DFT results

The reaction O-H* + MoCl5 → O-MoCl4* + HCl at a full inhibitor layer of butanoic acid (bound by nPrCOOH + OH* → C4H7O2* + H2O; 3.4 per nm²), less one molecule per cell, on a-SiO<sub>2</sub> slab with 4.1 surface OH per nm² (in-plane cell area 1.45 nm²) was studied in optB88-vdW//r2SCAN+rVV10 (remark: not checked against measurements; an unconfirmed saddle; one patch of a glass that a learned potential made; the slab has a lower form), where its transition-state energy (relative to the separated reactants) equals -0.38 eV, its activation barrier (from the adsorbed state) equals 0.94 eV and its shift of the transition-state energy by the inhibitor (inhibited less uninhibited surface, each at its best site) equals 0.24 eV.
The reaction Ru(tmm)(CO)3 → Ru(tmm)(CO)2* + CO (Ru(tmm)(CO)3 = tricarbonyl(trimethylenemethane)ruthenium) at a full inhibitor layer of benzoic acid (bound by PhCOOH + NH2* → C7H5O2* + NH3; 4.3 per nm²), less one molecule per cell, on amorphous Si3N4 with 4.3 NH2 and 4.3 NH per nm² (1.16 nm² cell) was studied in optB88-vdW//r2SCAN+rVV10 (remark: not checked against measurements; a higher saddle may lie on the way; from a constrained structure, not a true saddle; its edge-sharing tetrahedra may be unusually reactive; one patch of a glass that a learned potential made; the slab has a lower form), where its transition-state energy (relative to the separated reactants) equals 2.32 eV, its activation barrier (from the adsorbed state) equals 3.07 eV and its shift of the transition-state energy by the inhibitor (inhibited less uninhibited surface, each at its best site) equals 1.61 eV.
Within rev-vdW-DF2//r2SCAN+rVV10, the reaction Ru(dmbd)(CO)3 → C9H9O3Ru* + H* (by C-H scission; Ru(dmbd)(CO)3 = tricarbonyl(2,3-dimethylbutadiene)ruthenium) on amorphous MoO3 with 4.1 OH per nm² (a model of molybdenum's native oxide) (1.46 nm² cell) (remark: r2SCAN+rVV10 missed its lab check on barriers; from a constrained structure, not a true saddle; one patch of a glass that a learned potential made) is found to have a transition-state energy (relative to the separated reactants) of 0.67 eV.
The reaction O-[C3H9Si]* + MoO2Cl2 → O-MoOCl2(O[C3H9Si])* at a full inhibitor layer of (dimethylamino)trimethylsilane (bound by SiMe3(NMe2) + H* → SiC3H9* + C2H7N; 2.5 per nm²) on a-HfO<sub>2</sub> slab with 6.7 surface OH per nm² (in-plane cell area 1.19 nm²) was studied in rev-vdW-DF2//r2SCAN+rVV10 (remark: not checked against measurements; an unconfirmed saddle; one patch of a glass that a learned potential made), where its transition-state energy (relative to the separated reactants) equals 0.52 eV and its activation barrier (from the adsorbed state) equals 1.35 eV.
The reaction [C6H6N]* + HfCl4 → Cl* + [C6H6N]HfCl3 at a full inhibitor layer of aniline (bound by aniline + OH* → C6H6N* + H2O; 4.2 per nm²), less one molecule per cell, on Cu2O(100) with 5.6 bridging OH per nm² (a model of copper's native oxide) (1.43 nm² cell) was studied in r2SCAN+rVV10 (remark: not checked against measurements; a surface atom is drawn up, over an unknown barrier; from a constrained structure, not a true saddle; the products lie above the transition state), where its transition-state energy (relative to the separated reactants) equals -0.38 eV.
Within r2SCAN+rVV10, the reaction MoOF4 → MoF4* + O* at a full inhibitor layer of acetic acid (bound by AcOH → C2H3O2* + ½ H2; 7.4 per nm²) on clean (110) surface of tungsten (in-plane cell area 1.48 nm²) (remark: not checked against measurements; from a constrained structure, not a true saddle; the inhibitors move aside, over an unknown barrier) is found to have a transition-state energy (relative to the separated reactants) of 0.55 eV and a shift of the transition-state energy by the inhibitor (inhibited less uninhibited surface, each at its best site) of 4.82 eV.
Within ωB97M-V//r2SCAN+rVV10, the reaction O-[C3H9Si]* + MoCp2H2 → O-MoH(C5H5)2* + [C3H9Si]H (MoCp2H2 = bis(cyclopentadienyl)dihydridomolybdenum) at a full inhibitor layer of (dimethylamino)trimethylsilane (bound by SiMe3(NMe2) + H* → SiC3H9* + C2H7N; 2.7 per nm²) on a-Al<sub>2</sub>O<sub>3</sub> slab with 7.2 surface OH per nm² (in-plane cell area 1.11 nm²) (remark: not checked against measurements; from a constrained structure, not a true saddle; one patch of a glass that a learned potential made; the slab has a lower form) is found to have a transition-state energy (relative to the separated reactants) of 2.70 eV and an activation barrier (from the adsorbed state) of 3.46 eV.
Within rev-vdW-DF2//r2SCAN+rVV10, the reaction [C6H15O3Si]* + Hf(NEtMe)4 → NEtMe* + [C6H15O3Si]Hf(NEtMe)3* (Hf(NEtMe)4 = tetrakis(ethylmethylamido)hafnium) at a full inhibitor layer of trimethoxy(propyl)silane (bound by Si(nPr)(OMe)3 → SiC6H15O3* + ½ H2; 1.9 per nm²) on clean (0001) surface of ruthenium (in-plane cell area 1.57 nm²) (remark: not checked against measurements) is found to have a transition-state energy (relative to the separated reactants) of 2.18 eV, an activation barrier (from the adsorbed state) of 2.94 eV and a reaction energy (from the separated reactants to the adsorbed products) of 0.18 eV.
The reaction MoOF4 → MoOF3* + F* at a full inhibitor layer of acetylacetone (enol) (bound by Hacac → C5H7O2* + ½ H2; 3.4 per nm²) on clean TiN(100) surface (in-plane cell area 1.78 nm²) was studied in rev-vdW-DF2//r2SCAN+rVV10 (remark: not checked against measurements), where its transition-state energy (relative to the separated reactants) equals 0.35 eV, its shift of the transition-state energy by the inhibitor (inhibited less uninhibited surface, each at its best site) equals 3.60 eV and its reaction energy (from the separated reactants to the adsorbed products) equals -1.05 eV.
Within optB88-vdW//r2SCAN+rVV10, the reaction [C5H9O2]* + HfCp(NMe2)3 → NMe2* + [C5H9O2]Hf(C5H5)(NMe2)2* (HfCp(NMe2)3 = (cyclopentadienyl)tris(dimethylamido)hafnium) at a full inhibitor layer of pivalic acid (bound by tBuCOOH → C5H9O2* + ½ H2; 3.4 per nm²) on clean (111) surface of copper (in-plane cell area 1.48 nm²) (remark: not checked against measurements; a higher saddle may lie on the way; a surface atom is drawn up, over an unknown barrier; an unconfirmed saddle) is found to have a transition-state energy (relative to the separated reactants) of 1.46 eV and an activation barrier (from the adsorbed state) of 2.30 eV.
The reaction Mo(CO)6 → Mo(CO)5* + CO* at a full inhibitor layer of benzenethiol (bound by PhSH → C6H5* + S* + ½ H2; 2.0 per nm²) on clean (110) surface of molybdenum (in-plane cell area 1.54 nm²) was studied in optB88-vdW//r2SCAN+rVV10 (remark: not checked against measurements), where its transition-state energy (relative to the separated reactants) equals 0.09 eV, its activation barrier (from the adsorbed state) equals 0.67 eV, its shift of the transition-state energy by the inhibitor (inhibited less uninhibited surface, each at its best site) equals 4.40 eV and its reaction energy (from the separated reactants to the adsorbed products) equals -1.21 eV.
Within r2SCAN+rVV10, the reaction O-[C4H12NSi]* + MoO2Cl2 → O-MoOCl2(O[C4H12NSi])* at a full inhibitor layer of bis(dimethylamino)dimethylsilane (bound by SiMe2(NMe2)2 + H* → SiC4H12N* + C2H7N; 2.3 per nm²) on hydroxylated monoclinic ZrO<sub>2</sub>(-111) facet bearing 4.5 bridging OH groups per square nanometer (in-plane cell area 1.33 nm²) (remark: not checked against measurements; the reference layer relaxed to a lower form; the top may be a constrained point on the way into the layer) is found to have a transition-state energy (relative to the separated reactants) of 1.33 eV.